DFT results

crystal	system	functional	remark	0 K thermochemical limit for the reaction [eV]
gas-phase dissociative electron attachment e⁻ + InMe3(OMe2) → InMe3⁻ + Me2O	-	r²SCAN-D4//ωB97X-D3(BJ)	not checked against measurements	0.19
gas-phase ion-pair formation e⁻ + WF5(OSiMe3) → WF4(OSiMe3)⁺ + F⁻ + e⁻	-	PBE0-D3(BJ)//ωB97X-D3(BJ)	not checked against measurements	8.98
ion-pair production in the gas phase (e + ScOCl → ScCl⁺ + O⁻ + e)	-	B2GP-PLYP-D3(BJ)//ωB97X-D3(BJ)	not checked against measurements	12.30
gas-phase dissociative electron attachment e⁻ + GeH(NMe2)2 → GeH(NMe2) + NMe2⁻	-	ωB97M-V//ωB97X-D3(BJ)	not checked against measurements	0.73
gas-phase ion-pair formation e⁻ + isoprene → CH3CCH2⁺ + C2H3⁻ + e⁻	parent molecule: 2-methyl-1,3-butadiene	r²SCAN-D4//ωB97X-D3(BJ)	not checked against measurements	11.52
dissociative ionization of gaseous C₂F₅CN into CF₂CF₂CN + F⁺ + 2 e⁻ by electron impact	parent molecule: pentafluoropropionitrile	B2GP-PLYP-D3(BJ)//ωB97X-D3(BJ)	this method's mean absolute error is over its lab check's limit	22.58
the gas-phase dissociative ionization e⁻ + MoF2(NH2) → MoF2⁺ + NH2 + 2 e⁻	-	B2GP-PLYP-D3(BJ)//ωB97X-D3(BJ)	not checked against measurements	12.53
gas-phase ion-pair formation e⁻ + FeCpEt(CO) → FeEt(CO)⁺ (rearranged) + Cp⁻ + e⁻	-	ωB97M-V//ωB97X-D3(BJ)	not checked against measurements; a ground state's spin is unsure; spin-contaminated	8.32
the gas-phase dissociative electron attachment e⁻ + ScFCl2 → ScCl2⁻ + F	-	CCSD(T)//ωB97X-D3(BJ)	not checked against measurements; spin-contaminated	5.32
dissociative ionization of gaseous GaCl₃(PH₃) into GaCl₂(PH₃) + Cl⁺ + 2 e⁻ by electron impact	-	CCSD(T)//ωB97X-D3(BJ)	not checked against measurements	17.30
gas-phase ion-pair formation e⁻ + SbMe2(iPr) → SbMe(iPr)⁺ + CH3⁻ + e⁻	-	CCSD(T)//ωB97X-D3(BJ)	not checked against measurements	9.74
the gas-phase dissociative ionization e⁻ + GeN → Ge + N⁺ + 2 e⁻	parent molecule: germanium mononitride	PBE0-D3(BJ)//ωB97X-D3(BJ)	not checked against measurements; an atom's spin-orbit lowering may be too small	18.13
gas-phase dissociative electron attachment e⁻ + Mg(OMe)2 → Mg(OMe)⁻ + OCH3	-	r²SCAN-D4//ωB97X-D3(BJ)	not checked against measurements	2.67
gas-phase dissociative ionization e⁻ + MoCl3(PMe3) → MoCl2(PMe3)⁺ + Cl + 2 e⁻	-	B2GP-PLYP-D3(BJ)//ωB97X-D3(BJ)	not checked against measurements; a ground state's spin is unsure	10.44
ion-pair production in the gas phase (e + TaHF₃ → TaF₃⁺ + H⁻ + e)	-	ωB97M-V//ωB97X-D3(BJ)	not checked against measurements	10.09
the gas-phase dissociative ionization e⁻ + AlCl2(PH3) → AlCl2⁺ + PH3 + 2 e⁻	-	PBE0-D3(BJ)//ωB97X-D3(BJ)	not checked against measurements	8.56
the gas-phase dissociative electron attachment e⁻ + NbS2 → NbS + S⁻	-	CCSD(T)//ωB97X-D3(BJ)	not checked against measurements	3.05
gas-phase dissociative attachment (e + Sn(NH₂)₃ → NH₂ + Sn(NH₂)₂⁻)	-	PBE0-D3(BJ)//ωB97X-D3(BJ)	not checked against measurements	1.12
ion-pair production in the gas phase (e + TiClI → TiI⁺ + Cl⁻ + e)	-	B2GP-PLYP-D3(BJ)//ωB97X-D3(BJ)	not checked against measurements	8.29
gas-phase dissociative ionization e⁻ + PbMe → Pb⁺ + CH3 + 2 e⁻	-	B2GP-PLYP-D3(BJ)//ωB97X-D3(BJ)	not checked against measurements	8.52
gas-phase dissociative electron attachment e⁻ + SnH2Me2 → SnHMe2 + H⁻	-	r²SCAN-D4//ωB97X-D3(BJ)	not checked against measurements	2.44
the gas-phase ion-pair formation e⁻ + CBr3 → CBr2⁺ + Br⁻ + e⁻	-	B2GP-PLYP-D3(BJ)//ωB97X-D3(BJ)	not checked against measurements	7.78
gas-phase dissociative electron attachment e⁻ + Ta(NtBu)(NEtMe)2 → Ta(NEtMe)2⁻ + NtBu	-	ωB97M-V//ωB97X-D3(BJ)	not checked against measurements; a ground state's spin is unsure	5.74
polar dissociation of an isolated WO₂(NH₂) molecule to WO₂⁺ and NH₂⁻ by electron impact	-	CCSD(T)//ωB97X-D3(BJ)	not checked against measurements	12.51